## ZnCdAl4O8 in C2/m
HSE06 results
avg. distance from Al to its 4 NNs: 1.873 Å

## Ga2Al4InP7 in Cm
HSE06 results
avg. distance from Al to its 4 NNs: 2.377 Å
avg. distance from In to its 4 NNs: 2.520 Å

## In2AlGaSe6 in P1
r2SCAN results
avg. distance from Al to its 4 NNs: 2.415 Å

## BaAlGaSiSe6 in P1
r2SCAN results
avg. distance from Al to its 4 NNs: 2.393 Å

## Y2Ga2AlBAs6 in C2
HSE06 results
avg. distance from Al to its 4 NNs: 2.553 Å
avg. distance from B to its 4 NNs: 2.163 Å

## GaAlInBP4 in Pm
HSE06 results
avg. distance from Al to its 4 NNs: 2.352 Å
avg. distance from In to its 4 NNs: 2.522 Å

## InAlGa2AsSb3 in Pm
r2SCAN results
avg. distance from Al to its 4 NNs: 2.644 Å
avg. distance from Ga to its 4 NNs: 2.629 Å

## InAl3As4 in Cm
HSE06 results
avg. distance from Al to its 4 NNs: 2.472 Å

## Hg2AlGa3Se4 in Cm
PBEsol results
avg. distance from Al to its 4 NNs: 2.445 Å

## GaSc2Al2N5 in C2
HSE06 results
avg. distance from Al to its 4 NNs: 1.907 Å
avg. distance from Sc to its 4 NNs: 2.084 Å

## AlGaSbBi in I212121
r2SCAN results
avg. distance from Al to its 4 NNs: 2.715 Å